Computed values

Q: What does PBE+D3(BJ) give for InP (space group P4/nmm, tetragonal)?
A: The cell length a is 4.510 Å, the lattice constant c is 4.177 Å, the mass density is 5.699 g/cc, the average nearest-neighbour interatomic distance is 2.678 Å and the avg. interlayer spacing is 4.177 Å.
Experiment gives InP (F-43m) a density of 4.79 g/cm³ (300 K).